According to r²SCAN, Cr_In in monoclinic InAl7N8 (Cm) (ordered phase of the alloy) has a μ_Cr in the PAW sphere at defect charge state q = +1 of 1.84 μB, a μ_Cr in the PAW sphere at defect charge state q = 0 of 2.51 μB and a μ_Cr in the PAW sphere at defect charge state q = -1 of 3.06 μB. At the r²SCAN level, Cr_Zr in monoclinic HfZrO4 (P21) (ordered phase of the alloy) (remark: this charge state isn't settled) shows a μ_Cr in the PAW sphere at defect charge state q = +1 of 1.12 μB, a μ_Cr in the PAW sphere at defect charge state q = 0 of 1.92 μB, a μ_Cr in the PAW sphere at defect charge state q = -1 of 2.66 μB, a μ_Cr in the PAW sphere at defect charge state q = -2 of 3.35 μB and a μ_Cr in the PAW sphere at defect charge state q = -4 of 3.39 μB.